Simulation summary

Crystal	Space group	System	Functional	Remark	Result
a-GaZnO (Ga:Zn = 1:2)	-	Zn atom (bonded to 3 O; to 4 O without the defect; 1.63 Å from the defect) at an O vacancy holding one H (charge -1; as H on metal; the missing O was bonded to 4 Zn; nearest metals Zn at 1.6 Å, Zn at 1.8 Å, Zn at 1.9 Å, Zn at 2.1 Å and Zn at 2.9 Å)	LAK on r²SCAN geometries	such values missed their lab check; a learned potential made the glass; it may ionize in a larger cell; metals trap two of the electrons, and in HSE06 such forms are almost never as stable as charge +1	nuclear quadrupole coupling constant C_Q of ⁶⁷Zn -14.1 MHz
IrAl	Pm-3m, #221	off-center N_Ir	DFT-PBEsol	not checked against measurements; may not be converged with the cell's size	defect formation energy relative to the lowest-energy N site at the Ir-rich limit where a native defect becomes spontaneous 0.00 eV; defect formation energy relative to the lowest-energy N site at the Al-rich limit where a native defect becomes spontaneous 0.00 eV; relative formation energy of N (most stable site = 0) at chemical potentials midway between the two limits 0.00 eV
Si vacancy near the interface of HfO2/SiO2 on Si0.75Ge0.25(001) strained to Si	-	7.3 Å into the Si0.75Ge0.25 from interface 1, the upper (001) face of Si0.75Ge0.25 against SiO2, at a site bonded to 2 Ge + 2 Si	DFT-HSE06	one site in one model; this method missed its lab check	a_iso (29Si, atom with the most spin, q = -1) -421.0 MHz
SiH3OC(CH3)(CHC(CH3)(O))/CoSi2(111) (Si-terminated)	-	-	rev-vdW-DF2	a lower, chelated state may have been missed	shortest O-Si distance (adsorbate O, surface Si) 1.75 Å; shortest C-Si distance (adsorbate C, surface Si) 2.00 Å; maximum C–C bond distance in the adsorbate 1.53 Å; longest intra-adsorbate C-O bond length 1.44 Å; d(O–Si) in the adsorbate 1.66 Å; longest intra-adsorbate Si-H bond length 1.50 Å
dissociative electron ionisation of an isolated ClNO molecule into NO⁺, atomic chlorine and 2 outgoing electrons	-	-	PBE0-D3(BJ)//ωB97X-D3(BJ)	not checked against measurements	thermodynamic threshold (T = 0 K) 11.24 eV
reaction NiCl2* + SiH3* → NiCl* + SiH3Cl* on Ni-terminated δ-Ni2Si(100) (axes b < a < c)	-	-	RPBE//rev-vdW-DF2	this method puts whole depositions too far uphill	reaction energy relative to isolated adsorbed species, without coadsorbate interactions 0.31 eV
Mn segregated to the coincidence interface between Cu(111) and Ti(0001)	-	one solute atom per 0.66 nm², matched at 4:3 surface cells, rotated by 30°, Ti strained by -0.6% and -0.6%	DFT-r2SCAN	this method missed its lab check; an idealized interface, with no sites tried inside the Ti; the conductor would break within itself first	Rice-Wang change in cleavage work per impurity atom (negative when embrittling), impurity left on the Ti side of the cleaved interface 0.28 eV; change in work of separation per unit area (solute on the Ti fracture surface) 0.07 J/m^2
two-atom system of uncharged Tc and Rh in free space	-	lowest electronic state found, relative to the separate atoms	scalar-relativistic r²SCAN	not checked against measurements; r2SCAN's free Tc atom has a configuration that isn't the lowest in CCSD(T)	pair potential V(r) at r = 1.6 Å 5.097 eV; pair potential V(r) at r = 1.8 Å -0.517 eV; pair potential V(r) at r = 2 Å -2.644 eV
reaction Ti(N(CH3)2)(NH2)(Cp)* → Ti(N(CH3)2)Cp(NH)* + H* on N/Ti-terminated TiN(100)	-	-	RPBE//rev-vdW-DF2	this method puts whole depositions too far uphill	reaction energy relative to isolated adsorbed species, without coadsorbate interactions 0.26 eV
freestanding (-111)-oriented monoclinic ZrO2 (P21/c) thin film with a thickness of 2 cation layers	-	with 4 × (O replaced by 2 F) on each face per 44 Å² cell	r²SCAN+rVV10	not checked against measurements; it may have no barrier to the lower form; only metastable	Δd_1,2/d_bulk (cation layers counted from the higher-vacuum-level face) 6.7 %
amorphous InGaZnO4 (cooled at 3 K/ps)	-	O atom (bonded to 3 Ga; 3.06 Å from the defect) at an O vacancy (charge 0; the missing O was bonded to 2 In and 1 Zn; nearest metals Zn at 1.6 Å, In at 1.9 Å, In at 1.9 Å, Ga at 3.3 Å and Zn at 3.6 Å)	LAK on r²SCAN geometries	such values missed their lab check; a learned potential made the glass	oxygen-17 quadrupolar coupling C_Q 4.57 MHz
h-boron nitride	P6_3/mmc, #194	complex formed by the H interstitial and a N vacancy defect (H_i–Vac_N), at the measured lattice, charge +1, spin 1/2, about Cs symmetry, nucleus: B with 1 H at 1.22 Å and 2 N at 1.42 Å, 2.77 Å from the atom with the most spin	PBEsol on HSE06 geometries	this charge is never the stable one	isotropic hyperfine parameter a for ¹¹B 80.3 MHz; dipolar hyperfine coupling T of ¹¹B (A∥ = a_iso + 2T) 8.94 MHz; nuclear quadrupole coupling constant of ¹¹B 3.81 MHz; atomic spin population (Voronoi partitioning) 0.062 electrons